Computed values

low-density a-InGaZnO4 (ρ = 5.53 g/cm³), Ga atom (neighbours O at 1.76, 1.82 and 1.94 Å; H at 1.72 Å; nearest metal Zn at 3.03 Å; 1.72 Å from the defect) at an O vacancy holding one H (charge +1; as H on metal; the missing O was bonded to 1 In and 2 Ga; nearest metals Ga at 1.8 Å, Ga at 1.8 Å, In at 2.2 Å, Zn at 3.4 Å and In at 3.4 Å) by r2SCAN (remark: such values missed their lab check; a learned potential made the glass) → nuclear quadrupole coupling constant C_Q of ⁷¹Ga -30.2 MHz, electric field gradient asymmetry parameter 0.78